Computed values

- cubic diamond (carbon), substitutional Ba atom (BaC), net charge -2 e: r²SCAN onsite force constant Φ_ii of the barium atom along any direction 35.9 eV/Å²